Computed values

| Crystal | Space group | Functional | Conduction-band effective mass [m0] |
|---|---|---|---|
| MgSnSeO6 | P312 | r2SCAN+D3(BJ) | 0.37 |